bare (110) face of tungsten, reaction MoO2Cl2 → MoOCl2* + O* at a full inhibitor layer of butylphosphonic acid (bound by BuPO3H2 → PC4H10O3* + ½ H2; 5.4 per nm²), surface cell area 1.48 nm², p = 10 Pa by transition-state theory on optB88-vdW//r2SCAN+rVV10 (remark: not checked against measurements; a higher saddle may lie on the way; from a constrained structure, not a true saddle; other bonds change too; the inhibitors move aside, over an unknown barrier; the top may be a constrained point on the way into the layer; with estimated vibrations) => decadic logarithm of the reverse reaction rate constant, k in s⁻¹, at 400 °C 1.2
bare (110) face of molybdenum, reaction PhPO3H2 → C6H6O3P* + H* (by O-H scission; PhPO3H2 = phenylphosphonic acid), surface cell area 1.12 nm², p = 10 Pa by transition-state theory on r2SCAN+rVV10 (remark: this method missed its lab check on sticking probabilities) => decadic logarithm of the reverse reaction rate constant, k in s⁻¹, at 250 °C -5.8, log10 of the reactive sticking coefficient at 250 °C 0.0
bare Cu(111), reaction Hf(NMe2)4 → C8H23HfN4* + H* (by C-H scission; Hf(NMe2)4 = tetrakis(dimethylamido)hafnium) at a full inhibitor layer of iodoethane (bound by EtI → C2H5* + I*; 2.7 per nm²), 1.48 nm² cell, gas at 10 Pa by transition-state theory on optB88-vdW//r2SCAN+rVV10 (remark: not checked against measurements; a product has no bond to the surface, and might desorb; the inhibitors move aside, over an unknown barrier; with estimated vibrations) => decadic logarithm of the reverse reaction rate constant, k in s⁻¹, at 250 °C 11.7
TiN(100) (clean surface), reaction Mo(NtBu)2(NMe2)2 → Mo(NtBu)2(NMe2)* + NMe2* (Mo(NtBu)2(NMe2)2 = bis(tert-butylimido)bis(dimethylamido)molybdenum) at a full inhibitor layer of 3-hexyne (bound by hexyne → C6H9* + ½ H2; 2.8 per nm²), surface cell area 1.78 nm², p = 10 Pa by transition-state theory on rev-vdW-DF2//r2SCAN+rVV10 (remark: not checked against measurements; a product has no bond to the surface, and might desorb; an unconfirmed saddle; its electronic state is in doubt; other bonds change too; the inhibitors move aside, over an unknown barrier; with estimated vibrations) => decadic logarithm of the reverse reaction rate constant, k in s⁻¹, at 250 °C 0.7